1. Mn1 Ti3 (Pm-3m): DFT (PBEsol) volumetric mass density 5.424 g cm⁻³, average nearest-neighbor distance 2.780 angstrom, a 3.932 angstrom, avg. NN distance at the Ti site (12 neighbors) 2.780 angstrom